Computed values

hydroxylated rutile SnO2(110), with 4.7 terminal OH and 4.7 bridging OH per nm², reaction OH* + NH3 → NH2* + H2O (surface group's replacement), 1.29 nm² cell; transition-state theory on r²SCAN+rVV10 (remark: not checked against measurements; sensitive to the slab's thickness); log₁₀ of the first-order rate constant for reaction from the adsorbed state, in s⁻¹, at 300 °C: -7.2; log₁₀ of the first-order rate constant for reaction from the adsorbed state, in s⁻¹, at 400 °C: -4.3
W diffusion along the coincidence interface of Ru(0001) with two sheets of graphene, 13:16 interface supercell, layers twisted by 13.9°, graphene lattice strained -1% and -1%; r²SCAN+rVV10 (remark: the same calculation in r2SCAN missed its lab check; an idealized interface); E$_m$ of the W–vacancy complex on Ru sites, ∥ [2-1-10]: 2.70 eV; E$_m$ of the W–vacancy complex on Ru sites, ∥ [01-10]: 2.70 eV
C at the Σ19 (331)[1-10] symmetric tilt grain boundary in fcc Cu, solute coverage 0.9 atoms/nm²; RPBE (remark: the same calculation in r2SCAN missed its lab check); impurity segregation energy at its preferred segregation site, relative to its preferred site in bulk copper (negative if bound): -0.63 eV
Al/Ni(111) (single adatom, 1.5% biaxial tensile strain); RPBE; d(ad–Ni), shortest, most stable site: 2.36 Å; adsorption height at the most stable site, measured from the clean surface's topmost atom: 1.80 Å; net Bader charge at the lowest-energy adsorption site: 0.96 e; magnitude of the adatom's Hirshfeld magnetic moment (spin only) at the lowest-energy site: 0.07 Bohr magnetons; hcp versus fcc hollow energy difference, hcp minus fcc: -0.031 eV
the gas-phase dissociation Sb(OH)(OiPr)2 → Sb(OiPr)2 + OH; B2GP-PLYP-D3(BJ)//ωB97X-D3(BJ) (remark: not checked against measurements); bond cleavage energy at 0 K: 3.82 eV
amorphous gallium-zinc oxide (2:1 Ga:Zn), O atom (bonded to 2 Ga and 2 Zn; 3.46 Å from the defect) at interstitial H (charge -1; as H on metal; nearest metals Ga at 1.6 Å, Ga at 2.0 Å, Ga at 2.5 Å, Ga at 3.1 Å and Zn at 3.4 Å); LAK on r²SCAN geometries (remark: such values missed their lab check; a learned potential made the glass; usually not the lowest form at this charge); C_Q(¹⁷O): -3.62 MHz
amorphous InGaZnO$_4$, O atom (neighbours Ga at 1.85 Å (which has 4 O), Zn at 1.99 Å (4 O), Zn at 2.00 Å (4 O), In at 2.44 Å (5 O); 1.94 Å from the defect) at an O vacancy (charge +2; the missing O was bonded to 1 In and 2 Zn; nearest metals Zn at 2.0 Å, In at 2.2 Å, Zn at 2.4 Å, Ga at 2.7 Å and Ga at 2.7 Å); r²SCAN (remark: not checked against measurements; a learned potential made the glass; without the cell's charged background, about 0.2 eV higher per unit of positive charge; with the core hole its sign may differ); initial-state O 1s core-level binding energy shift relative to the O average in the defect-free film: 0.70 eV; initial-state O 1s core-level shift (CLS) from the same atom's binding energy in the pristine structure: 0.49 eV
a free-standing (001) film of 6 cation layers cut from polar orthorhombic (Pca21) ZrO2, polar axis c, 1×2 cell, with 2 × (OH⁻ added on the positive face and H⁺ added on the negative face), doped with 2 Sc for Zr and 1 O vacancy per 53 Å² cell, dopants in the middle layers; r²SCAN+rVV10 (remark: not checked against measurements; the doped film is only metastable; includes a lasting rearrangement of the host; includes a rearrangement of a face; sensitive to the arrangement of H; its sign can depend on which middle layer the dopants took); vacuum-level step change ΔΔE_vac (doped minus undoped, positive minus negative side of the polarisation): -1.37 eV